First-principles data

BN: monolayer hexagonal BN with 1 C, 1 N and 1 H added, structure efd0af | PBEsol | energy relative to the starting structure: 2.86 eV
Ba₂As in #139 | r²SCAN+rVV10 | calculated band-gap energy: 0.0 eV